Calculated properties

According to DFT-r2SCAN, cubic perovskite BaO₃Si has a crystallographic density Dx of 6.51 g/cm^3 and a crystal binding energy relative to isolated atoms of 5.77 eV per atom. Experiment gives BaO3Si (orthorhombic, P212121) a density of 4.399 g/cm³ (298 K).
At the DFT-r2SCAN level, FeHO₂ in P2₁3 shows a calculated bandgap energy of 1.15 eV.
At the DFT-PBE level, K2TaSbO6 in Fm-3m shows a shear elastic modulus of 116 GPa and a Young's modulus (Y) of 283 GPa.
According to DFT-PBE, I₂O₆Pb in Aea2 has a net magnetic moment μ of 0.00 Bohr magnetons per atom.
According to optB86b-vdW, AlHO₂ in R3m has a crystallographic density Dx of 3.13 g/cm^3. When AlHO2 (diaspore, Pnma) is measured, the density is 3.377 g/cm³ (X-ray).
According to r²SCAN+U, MnO₂ in Pnma has a calculated minimum direct band gap of 1.09 eV. Experiment gives MnO2 (β, P42/mnm) a band gap of 0.26 eV.
According to r²SCANh, GeN₂Zn in I4̄2d has a formation energy of -0.35 eV per atom.
At the DFT-r2SCAN level, Ni₃Zn in I4/mmm shows a net magnetic moment μ of 0.32 Bohr magnetons per atom.
According to r²SCAN+rVV10, (H₃O)Br·H₂O in P1̄ has a crystallographic density Dx of 2.28 g/cm^3, an energy relative to competing phases of 8 meV atom⁻¹ and a crystal binding energy relative to isolated atoms of 3.28 eV per atom. When HBr(H2O)2 (solid, P21/c) is measured, the density is 2.11 g/cm³ (258 K).
At the DFT-HSE06 level, F₆HgTl₂Zn in R3̄ shows a calculated bandgap energy of 4.68 eV.
At the DFT-r2SCAN level, Ge₂Hf₂Mo in P4/mbm shows an average volume per atom of 17.4 Å^3/atom.
According to r²SCAN+D4, β-As₂Te₃ has a crystallographic density Dx of 6.20 g/cm^3 and an energy relative to competing phases of 19 meV atom⁻¹. In the lab, As2Te3 (monoclinic, C2/m) shows a density of 6.25 g/cm³.